{"formula": "Ta4C3N", "sg": "P63/mmc, #194", "xc": "DFT-r2SCAN", "net magnetic moment μ [Bohr magnetons per atom]": 0.00}
{"formula": "CsAuO2", "sg": "Cmcm, #63", "xc": "DFT-HSE06", "theoretical Eg^dir [eV]": 3.65, "theoretical SOC-corrected band gap [eV]": 3.37}
{"formula": "SrCoTeO6", "sg": "P312, #149", "xc": "DFT-r2SCAN", "density ρ [g/cm³]": 5.16, "decomposition energy (negative if stable) [meV per atom]": -26, "E_coh [eV atom⁻¹]": 4.57}
{"formula": "RbAs3O4Cl2", "sg": "P1", "xc": "r2SCANh", "cell volume per atom [Å^3/atom]": 23.3}
{"formula": "rhombohedral LaGaO3", "case": "gap: HSE06, wavelength: 589, thickness: 500", "xc": "DFT-r2SCAN", "theoretical Kane energy at the minimum direct band gap [eV]": 2.38}
{"formula": "CsAgTe", "sg": "P63/mmc, #194", "xc": "DFT-PBE", "net magnetic moment μ [Bohr magnetons per atom]": 0.00}
{"formula": "IrBe2", "sg": "P-62m, #189", "xc": "DFT-r2SCAN", "density ρ [g/cm³]": 11.67, "decomposition energy (negative if stable) [meV per atom]": 45, "E_coh [eV atom⁻¹]": 5.47, "density of states at the Fermi level [per eV per atom]": 0.19}
{"formula": "TlCuF5", "sg": "C2/c, #15", "xc": "r2SCAN+rVV10", "net magnetic moment μ [Bohr magnetons per atom]": 0.00}
{"formula": "Ni3ZnC", "sg": "Pm-3m, #221", "xc": "DFT-r2SCAN", "theoretical electronic band gap [eV]": 0.00}
{"formula": "Fr2CdNiF6", "sg": "P63/mmc, #194", "xc": "r2SCAN+U", "shear modulus μ [GPa]": 28, "Young's modulus (Y) [GPa]": 73}
{"formula": "Li3Ti2B6", "sg": "P-6m2, #187", "xc": "DFT-r2SCAN", "density ρ [g/cm³]": 2.55, "E_coh [eV atom⁻¹]": 5.34, "density of states at the Fermi level [per eV per atom]": 0.16}
{"formula": "Y2Pd3Te3", "sg": "Cc, #9", "xc": "DFT-HSE06", "theoretical Eg^dir [eV]": 1.28}